Calculated properties

hafnium dioxide (HfO₂) (P4₂/nmc) by SevenNet-l3i5 (machine-learned potential) => total energy with respect to the P21/c structure 54.91 meV per atom
rutile-type ZrO2 (P42/mnm) by PBE (remark: doubtful: it includes the strain energy of another functional's geometry) => total energy with respect to the P21/c structure 42.44 meV per atom